{"formula": "CsK2Au3Sb2", "sg": "R-3m", "case": "interstitial Te", "xc": "the study of a defect (r2SCAN+rVV10, against HSE06's band edges)", "formation energy of the defect with the Fermi level at mid-gap, under growth conditions that favour it [eV]": 1.96, "formation energy of the interstitial with the Fermi level at midgap, referenced to the pure element [eV]": 0.84}
{"formula": "Sr2AuP", "sg": "P21/m", "case": "Rb on Sr's site", "xc": "the study of a defect (r2SCAN+rVV10, against HSE06's band edges)", "formation energy of the defect with the Fermi level at mid-gap, under growth conditions that favour it [eV]": 1.08}
{"formula": "La3Ga5O12", "sg": "Ia-3d", "case": "interstitial Co", "xc": "the study of a defect (r2SCAN, against HSE06's band edges)", "formation energy of the defect with the Fermi level at mid-gap, under growth conditions that favour it [eV]": 1.83, "formation energy of the interstitial with the Fermi level at midgap, referenced to the pure element [eV]": 1.83}
{"formula": "Cd5OS4", "sg": "I-4m2", "case": "sodium on the cadmium site", "xc": "the study of a defect (r2SCAN, against HSE06's band edges, with one trapped carrier's self-interaction removed)", "formation energy of the defect with the Fermi level at mid-gap, under growth conditions that favour it [eV]": 1.41, "formation energy of the defect on its preferred site (Fermi level at midgap, most favourable chemical potentials) [eV]": 1.41}
{"formula": "orthorhombic PbZrO3", "case": "vanadium on the zirconium site", "xc": "the study of a defect (r2SCAN, against HSE06's band edges)", "formation energy of the defect with the Fermi level at mid-gap, under growth conditions that favour it [eV]": 1.06}
{"formula": "Ca2AgTaO6", "sg": "P2_1/m", "case": "zinc on the silver site", "xc": "the study of a defect (r2SCAN, against HSE06's band edges)", "formation energy of the defect with the Fermi level at mid-gap, under growth conditions that favour it [eV]": 0.97}
{"formula": "BeZnSi2As4", "sg": "I-4", "case": "copper on the zinc site", "xc": "the study of a defect (r2SCAN, against HSE06's band edges)", "formation energy of the defect with the Fermi level at mid-gap, under growth conditions that favour it [eV]": 0.01, "formation energy of the defect on its preferred site (Fermi level at midgap, most favourable chemical potentials) [eV]": 0.01}
{"formula": "Cu2HgSiTe2S2", "sg": "C2", "case": "interstitial silver", "xc": "the study of a defect (r2SCAN, against HSE06's band edges)", "formation energy of the defect with the Fermi level at mid-gap, under growth conditions that favour it [eV]": 1.10, "formation energy of the interstitial with the Fermi level at midgap, referenced to the pure element [eV]": 1.04}
{"formula": "orthorhombic ZnGeN2", "case": "interstitial selenium", "xc": "the study of a defect (r2SCAN, against HSE06's band edges)", "formation energy of the defect with the Fermi level at mid-gap, under growth conditions that favour it [eV]": 8.61, "formation energy of the interstitial with the Fermi level at midgap, referenced to the pure element [eV]": 6.91}
{"formula": "Be2GeSiN4", "sg": "I-4", "case": "cobalt on the silicon site", "xc": "the study of a defect (r2SCAN, against HSE06's band edges)", "formation energy of the defect with the Fermi level at mid-gap, under growth conditions that favour it [eV]": 3.34}
{"formula": "8H-SiC", "sg": "P63mc", "case": "Sb on Si's site", "xc": "the study of a defect (r2SCAN, against HSE06's band edges)", "formation energy of the defect with the Fermi level at mid-gap, under growth conditions that favour it [eV]": 2.77}
{"formula": "CdGaON", "sg": "Pca21", "case": "V on Ga's site", "xc": "the study of a defect (r2SCAN, against HSE06's band edges)", "formation energy of the defect with the Fermi level at mid-gap, under growth conditions that favour it [eV]": -1.30}
{"formula": "ZnAlPS", "sg": "R3m", "case": "vanadium on the aluminum site", "xc": "the study of a defect (r2SCAN, against HSE06's band edges)", "formation energy of the defect with the Fermi level at mid-gap, under growth conditions that favour it [eV]": 1.48}
{"formula": "Ag2SnTe2S", "sg": "Cmc2_1", "case": "interstitial cadmium", "xc": "the study of a defect (r2SCAN+rVV10, against HSE06's band edges)", "formation energy of the defect with the Fermi level at mid-gap, under growth conditions that favour it [eV]": 1.19, "formation energy of the interstitial with the Fermi level at midgap, referenced to the pure element [eV]": 0.05}
{"formula": "CaO", "case": "interstitial zinc", "xc": "the study of a defect (r2SCAN, against HSE06's band edges, with one trapped carrier's self-interaction removed)", "formation energy of the defect with the Fermi level at mid-gap, under growth conditions that favour it [eV]": 4.04, "formation energy of the interstitial with the Fermi level at midgap, referenced to the pure element [eV]": 4.04}
{"formula": "monoclinic Cu2SiS3", "case": "iron on the silicon site", "xc": "the study of a defect (r2SCAN, against HSE06's band edges)", "formation energy of the defect with the Fermi level at mid-gap, under growth conditions that favour it [eV]": 0.23}
{"formula": "ScTeI", "sg": "Pmmn", "case": "interstitial H", "xc": "the study of a defect (r2SCAN+rVV10, against HSE06's band edges)", "formation energy of the defect with the Fermi level at mid-gap, under growth conditions that favour it [eV]": 1.75}
{"formula": "dolomite-type SrSn(BO3)2", "case": "interstitial gallium", "xc": "the study of a defect (r2SCAN, against HSE06's band edges)", "formation energy of the defect with the Fermi level at mid-gap, under growth conditions that favour it [eV]": 3.96, "formation energy of the interstitial with the Fermi level at midgap, referenced to the pure element [eV]": 3.07}
{"formula": "GaAl2P3", "sg": "Cc", "case": "Pd on Al's site", "xc": "the study of a defect (r2SCAN, against HSE06's band edges)", "formation energy of the defect with the Fermi level at mid-gap, under growth conditions that favour it [eV]": 2.49, "formation energy of the defect on its preferred site (Fermi level at midgap, most favourable chemical potentials) [eV]": 2.49}
{"formula": "In4Sn3O12", "sg": "P-1", "case": "interstitial zinc", "xc": "the study of a defect (r2SCAN, against HSE06's band edges)", "formation energy of the defect with the Fermi level at mid-gap, under growth conditions that favour it [eV]": -1.31, "formation energy of the interstitial with the Fermi level at midgap, referenced to the pure element [eV]": -1.78}
{"formula": "ordered Sb2Se2.625S0.375", "sg": "P-1", "case": "interstitial lithium", "xc": "the study of a defect (r2SCAN+rVV10, against HSE06's band edges)", "formation energy of the defect with the Fermi level at mid-gap, under growth conditions that favour it [eV]": 0.41, "formation energy of the interstitial with the Fermi level at midgap, referenced to the pure element [eV]": -1.69}
{"formula": "Pb3O4", "sg": "P4_2/mbc", "case": "interstitial magnesium", "xc": "the study of a defect (r2SCAN, against HSE06's band edges)", "formation energy of the defect with the Fermi level at mid-gap, under growth conditions that favour it [eV]": 2.62, "formation energy of the interstitial with the Fermi level at midgap, referenced to the pure element [eV]": -2.65}
{"formula": "scheelite-type YVO4", "case": "zinc on the yttrium site", "xc": "the study of a defect (r2SCAN, against HSE06's band edges)", "formation energy of the defect with the Fermi level at mid-gap, under growth conditions that favour it [eV]": 1.55}
{"formula": "delta-GaSe", "case": "platinum on the selenium site", "xc": "the study of a defect (r2SCAN+rVV10, against HSE06's band edges)", "formation energy of the defect with the Fermi level at mid-gap, under growth conditions that favour it [eV]": 1.82}